First-principles data

Pt3Fe3Sb2As (No. 174)
functional: optB88-vdW
DOS near E_F (about ±0.2 eV): 0.818 states/eV per atom
spin polarization around the Fermi energy: -39.17 %
maximum site-projected spin moment: 2.621 μB

YO2 (No. 2)
functional: hybrid DFT (HSE06)
DOS near E_F (about ±0.2 eV): 0.176 states/eV per atom

NbMoVS6 (No. 8), +1% (001) biaxial strain
functional: MGGAC
DOS near E_F (about ±0.2 eV): 0.390 states/eV per atom

SnPdSe2 (No. 166)
functional: DFT (r2SCAN)
DOS near E_F (about ±0.2 eV): 0.579 states/eV per atom
average Fermi velocity: 6.800 10⁵ m/s
directionally averaged bare plasma frequency: 6.097 eV
in-plane Drude plasma frequency: 6.039 eV
c-axis unscreened plasma energy: 6.212 eV
direction-averaged ρλ: 9.958 10⁻¹⁶ Ω m²

Al2ZnHf (No. 139), using the TaZnAl2 cell parameters
functional: PBEsol+SOC
DOS near E_F (about ±0.2 eV): 0.655 states/eV per atom
average Fermi velocity: 4.568 10⁵ m/s

GaZn2Ca3 (No. 123), -0.5% (100) biaxial strain
functional: DFT-PBEsol
DOS near E_F (about ±0.2 eV): 0.521 states/eV per atom
elastic strain energy: 0.278 meV per atom
average of the two in-plane principal stresses (tension taken as positive): -0.333 GPa

LaZnGa (P63/mmc)
functional: hybrid DFT (HSE06)
DOS near E_F (about ±0.2 eV): 0.340 states/eV per atom

VZrSb (No. 139)
functional: DFT (r2SCAN)
DOS near E_F (about ±0.2 eV): 0.567 states/eV per atom

Pd2ScSb (No. 139)
functional: DFT-PBEsol
DOS near E_F (about ±0.2 eV): 0.223 states/eV per atom
average Fermi velocity: 3.425 10⁵ m/s
G_Hill: 27.50 GPa
VRH-averaged elastic modulus E: 77.28 GPa
elastic modulus C11: 181.9 GPa
elastic modulus C12: 92.56 GPa

CoAuCu (P3m1), +3% biaxial strain in the (11-20) plane
functional: HISS
DOS near E_F (about ±0.2 eV): 0.245 states/eV per atom
spin polarization around the Fermi energy: -8.48 %
maximum site-projected spin moment: 1.995 μB
elastic strain energy: 12.80 meV per atom
average of the two in-plane principal stresses (tension taken as positive): 5.240 GPa

Cr3Ga (Fm-3m)
functional: DFT-PBEsol
DOS near E_F (about ±0.2 eV): 0.511 states/eV per atom
average Fermi velocity: 2.172 10⁵ m/s
spin polarization around the Fermi energy: -8.43 %
maximum site-projected spin moment: 1.932 μB

CuCsF5 (No. 12), using the CsAgF5 cell parameters
functional: MS1
remark: doubtful
DOS near E_F (about ±0.2 eV): 0.117 states/eV per atom

ZrTiGe (No. 25)
functional: hybrid DFT (HSE06)
DOS near E_F (about ±0.2 eV): 0.627 states/eV per atom

C49 ZrSi2, pressurized to 3 GPa
functional: DFT (r2SCAN)
DOS near E_F (about ±0.2 eV): 0.217 states/eV per atom

SnCoLa3 (No. 221)
functional: r2SCAN+rVV10
DOS near E_F (about ±0.2 eV): 0.677 states/eV per atom

CaC2-type YC2, [110] axis strained by +2%, remaining dimensions unchanged
functional: DFT (r2SCAN)
DOS near E_F (about ±0.2 eV): 0.249 states/eV per atom
average Fermi velocity: 9.457 10⁵ m/s
elastic strain energy: 3.589 meV per atom
tension-positive uniaxial stress: 3.960 GPa

Cr3N2 (No. 166), uniaxial strain ∥ [1-100]: -2.4%
functional: DFT (LDA)
DOS near E_F (about ±0.2 eV): 0.760 states/eV per atom
elastic strain energy: 8.295 meV per atom
tension-positive uniaxial stress: -13.61 GPa

Ba2LiAuAs2 (P-6m2), +2% biaxial strain in the (10-10) plane, other dimensions held
functional: r2SCAN+rVV10
DOS near E_F (about ±0.2 eV): 0.023 states/eV per atom
elastic strain energy: 7.486 meV per atom
average of the two in-plane principal stresses (tension taken as positive): 2.119 GPa

Ga2ZnSc3 (No. 123)
functional: optB88-vdW
DOS near E_F (about ±0.2 eV): 0.600 states/eV per atom

La3Ca (No. 187), using the CaY3 cell parameters
functional: r2SCAN-L
DOS near E_F (about ±0.2 eV): 1.609 states/eV per atom

Al3La (No. 221)
functional: HISS
remark: doubtful
DOS near E_F (about ±0.2 eV): 0.339 states/eV per atom
average Fermi velocity: 7.959 10⁵ m/s

AlHf4 (No. 87)
functional: hybrid DFT (HSE06)
DOS near E_F (about ±0.2 eV): 0.897 states/eV per atom
G_Hill: 57.46 GPa
VRH-averaged elastic modulus E: 146.1 GPa
elastic modulus C11: 159.9 GPa
elastic modulus C12: 77.78 GPa
elastic modulus C13: 81.74 GPa

ScPo (No. 194)
functional: DFT-PBEsol
remark: doubtful: it relaxed to a cell whose proportions differ from the given one's by over 8%
DOS near E_F (about ±0.2 eV): 0.891 states/eV per atom
average Fermi velocity: 2.711 10⁵ m/s

Ga2ZrGe (No. 139)
functional: MS-PBEl
DOS near E_F (about ±0.2 eV): 0.516 states/eV per atom
average Fermi velocity: 5.196 10⁵ m/s